| crystal | case | functional | remark | result |
|---|---|---|---|---|
| freestanding (-111)-oriented monoclinic Hf0.5Zr0.5O2 (P21/c) thin film with a thickness of 5 cation layers | alternating Hf and Zr planes, 1×2 supercell, clean surfaces | one-shot HSE06 on r²SCAN+rVV10 orbitals and geometries | not checked against measurements; the k-mesh can miss a band edge | ionization energy averaged over both surfaces 7.58 eV; E_ea averaged over the two sides 2.40 eV; calculated band-gap energy (counting any surface states) 5.2 eV |
| free-standing (101) slab of polar orthorhombic (Pca21) ZrO2 with 8 cation layers | polar axis c, in-plane lattice relaxed, with areas as cut, with 1 × (OH⁻ added on the positive face and H⁺ added on the negative face) per 37 Å² cell | one-shot HSE06 on r²SCAN+rVV10 orbitals and geometries | not checked against measurements; sensitive to the arrangement of H; the k-mesh can miss a band edge | ionization energy at the positive polar face 6.95 eV; ionisation potential at the negatively polarised face 7.03 eV; electron affinity of the positive polar surface 1.60 eV; EA of the negatively polarized surface 1.68 eV; calculated band-gap energy (counting any surface states) 5.3 eV |
| freestanding (010)-oriented monoclinic HfO2 (P21/c) thin film with a thickness of 6 cation layers | each face with 2 extra O in peroxide form per 26 Å² surface cell | one-shot HSE06 on r²SCAN+rVV10 orbitals and geometries | not checked against measurements; the k-mesh can miss a band edge | ionization energy averaged over both surfaces 8.66 eV; E_ea averaged over the two sides 3.19 eV; calculated band-gap energy (counting any surface states) 5.5 eV |